Simulation summary

Magnesium replacing lithium in a sheet of Li2PdI6 (1 in 8) was studied in r²SCAN, where its E_vac − EF equals 5.6 eV. Indium replacing aluminum (site 2 of 2) in Ga3AlSe4 in P3m1 (25% In) was studied in HSE06+D3, where its calculated largest Eg near the Fermi energy equals 1.644 eV and its calculated gap between the highest occupied and lowest unoccupied levels equals 1.644 eV. Within r²SCAN, Pt3Au2Cu4 in C2/m is found to have a N(E) within ~0.2 eV of EF of 0.373 states/eV per atom. the (010) RbTlAu2I4 surface in I222 (4.3 Å film) was studied in r²SCAN, where its ionisation energy equals 5.9 eV.